PET-MAD-S 1.6 (machine-learned potential) run on orthorhombic Cs3NaTe4 in Immm (remark: without LO-TO splitting) finished: highest optical phonon frequency at Γ = 187 cm⁻¹
LC-ωPBE run on tetragonal NiNbO4 in I4_1md finished: calculated largest eigenvalue gap in the neighborhood of the Fermi level = 7.338 eV, calculated highest occupied to lowest unoccupied eigenvalue gap = 7.338 eV, largest local magnetic moment (spin contribution) = 0.942 μ_B
DFT (PBEsol) run on tetragonal LaNi2BiAs(100) surface in P4/nmm, 4.4 Å slab (remark: doubtful: the cells may differ in a second way, such as a distortion that only some of them made, so their differences needn't come from the stated change) finished: work function = 4.05 eV
DFT (PBEsol) run on hexagonal CrPt3(0001) surface in P6_3/mmc, 4.5 Å slab finished: work function = 5.44 eV
BEEF-vdW run on orthorhombic BaIr2In5(100) surface in Immm, 10.9 Å slab (remark: doubtful: it includes the strain energy of another functional's geometry) finished: surface energy γ = 0.77 J/m^2
AM05 run on monoclinic Ti3PtSi4 in Pm, neutral Ti antisite on the Pt site (Ti_Pt), simulation box of 32 atoms finished: electronic DOS in a window of about ±0.4 eV centered on the Fermi energy = 0.590 states/eV per atom
DFT (r2SCAN) run on Au2AgIn in I-4m2, (100) surface, 4.1 Å film finished: surface energy γ = 0.82 J/m^2
hybrid DFT (HSE06) run on HfCu3 in Pmmn finished: calculated band-gap energy = 0.00 eV
hybrid DFT (HSE06) run on monoclinic silver gallium telluride in P2_1/c finished: shortest nearest-neighbor distance = 2.633 Å
DFT (PBEsol) run on NiSi2 in Fm-3m, Cr substituting for Ni, 1 in 16 (remark: doubtful) finished: ΔE_sub = 0.38 eV
r2SCAN+SOC run on hexagonal Zr5AgSn3 in P6_3/mcm, neutral Zr-site vacancy (V_Zr) (14-fold site), 36-atom supercell, elemental reference states (remark: doubtful: it includes the strain energy of another functional's geometry) finished: formation energy = 2.58 eV
DFT (r2SCAN) run on MgMnAu14 in P4/mmm, neutral H interstitial, 32-atom cell finished: maximum change in position of a host atom = 0.076 Å